DFT results

germanium (Ge) (space group Fd-3m, cubic), periodically ordered alloy containing 1 Ga_Ge per 16 Ge lattice sites, charge-neutral Ge15Ga cell with R3m symmetry, under [111] uniaxial tensile stress, remaining stresses zero / r2SCAN meta-GGA / true stress σ at a tensile strain of 15%: 14.1 GPa / true stress σ at a tensile strain of 17.5%: 14.8 GPa / true stress σ at a tensile strain of 18.6%: 14.9 GPa / true stress σ at a tensile strain of 20%: 14.8 GPa / true stress σ at a tensile strain of 22.5%: 14.0 GPa
orthorhombic Ag3Sn (space group Pmmn, orthorhombic), D0a with b < c < a, tensile loading in the [001] direction, remaining five stress components at zero / r2SCAN meta-GGA / true stress σ at a tensile strain of 13.8%: 4.66 GPa / true stress σ at a tensile strain of 15%: 4.67 GPa
TiSi2 (space group Cmcm), C49 structure, axes a < c < b, in tension along [001], other stresses relaxed / DFT (PBEsol) (remark: past the first instability in r2SCAN) / true stress σ at a tensile strain of 15%: 24.9 GPa / true stress σ at a tensile strain of 17.5%: 26.1 GPa / true stress σ at a tensile strain of 20%: 25.4 GPa
copper (Cu) (space group Fm-3m, cubic), periodically ordered alloy containing 1 Ta_Cu per 16 Cu lattice sites, charge-neutral Cu15Ta supercell (Im-3m) under uniaxial tensile stress along [110] / RPBE / true stress σ at a tensile strain of 8.1%: 3.51 GPa / true stress σ at a tensile strain of 8.8%: 3.36 GPa / true stress σ at a tensile strain of 10%: 2.65 GPa
cubic aluminium phosphide (AlP) (space group F-43m, cubic), [110] tensile deformation with full transverse and shear relaxation / r2SCAN meta-GGA / true stress σ at a tensile strain of 15%: 14.8 GPa / true stress σ at a tensile strain of 17.5%: 16.2 GPa / true stress σ at a tensile strain of 20%: 17.4 GPa / true stress σ at a tensile strain of 22.5%: 18.2 GPa / true stress σ at a tensile strain of 25%: 18.8 GPa / true stress σ at a tensile strain of 27.5%: 19.0 GPa
rhombohedral germanium monotelluride (GeTe) (space group R3m, rhombohedral), polar rhombohedral structure, in uniaxial strain normal to (10-10), lateral lattice held / RPBE / true stress σ at a tensile strain of 1.2%: 0.76 GPa / true stress σ at a tensile strain of 2.1%: 1.28 GPa / true stress σ at a tensile strain of 2.6%: 1.47 GPa / true stress σ at a tensile strain of 3%: 1.63 GPa / true stress σ at a tensile strain of 3.4%: 1.65 GPa
cubic BZO (BaZrO3) (space group Pm-3m, cubic), cubic perovskite, [111] uniaxial-stress tensile loading, transverse and shear stresses relaxed / RPBE (remark: past the first instability in r2SCAN) / true stress σ at a tensile strain of 52.5%: 47.0 GPa / true stress σ at a tensile strain of 55%: 46.3 GPa / true stress σ at a tensile strain of 57.5%: 45.6 GPa
WS2 (space group P63/mmc), 2H polytype, in tension along [10-10], other stresses relaxed / optB88-vdW / true stress σ at a tensile strain of 1%: 2.13 GPa / true stress σ at a tensile strain of 2.5%: 5.09 GPa / true stress σ at a tensile strain of 5%: 9.47 GPa / true stress σ at a tensile strain of 7.5%: 13.2 GPa / true stress σ at a tensile strain of 10%: 16.4 GPa / true stress σ at a tensile strain of 12.5%: 19.1 GPa
ruthenium metal (Ru) (space group P63/mmc, hexagonal), periodically ordered alloy containing 1 W_Ru per 16 Ru lattice sites, charge-neutral Ru15W cell with P-6m2 symmetry, under [0001] uniaxial tensile stress, remaining stresses zero / DFT (PBEsol) / true stress σ at a tensile strain of 1%: 5.91 GPa / true stress σ at a tensile strain of 2.5%: 14.2 GPa / true stress σ at a tensile strain of 5%: 26.5 GPa / true stress σ at a tensile strain of 7.5%: 36.8 GPa / true stress σ at a tensile strain of 10%: 44.8 GPa / true stress σ at a tensile strain of 11.2%: 47.4 GPa
cubic carborundum (SiC) (space group F-43m, cubic), [210] tensile deformation with full transverse and shear relaxation / RPBE / true stress σ at a tensile strain of 30%: 54.6 GPa / true stress σ at a tensile strain of 32.5%: 53.8 GPa / true stress σ at a tensile strain of 35%: 52.5 GPa
cubic ruthenium monosilicide (RuSi) (space group Pm-3m, cubic), uniaxial deformation normal to the (110) planes, Poisson effect suppressed / RPBE (remark: past the first instability in r2SCAN) / true stress σ at a tensile strain of 27%: 31.6 GPa
InN (space group P63mc), wurtzite structure, in tension along [2-1-10], other stresses relaxed / r2SCAN meta-GGA / true stress σ at a tensile strain of 15%: 18.0 GPa / true stress σ at a tensile strain of 17.5%: 19.6 GPa / true stress σ at a tensile strain of 18.7%: 19.7 GPa / true stress σ at a tensile strain of 20%: 19.6 GPa